First-principles data

At the HSE06 hybrid DFT level, the (110) surface of Al₅CoRu₄ (#123) (4.2-Å-thick slab) shows a calculated energy band gap of 0.00 eV.